Simulation summary

[PBE0@PBE] Pb1 S1 Sn1 Te1 (R3m, no. 160), (11-20) surface plane, 6.6 Å film: calculated bandgap = 1.42 eV
[WC] Sc1 Si2 V1 (Pmn2_1, no. 31), (100) surface plane, 3.6 Å film: calculated bandgap = 0.00 eV
[HSE06@PBE] Hf1 S1 Se1 (P3m1, no. 156), nanosheet, 2 layers: calculated bandgap = 1.46 eV
[DFT-r2SCAN] NiAs-type NiSb, (11-20) surface plane, 3.9 Å film: calculated bandgap = 0.00 eV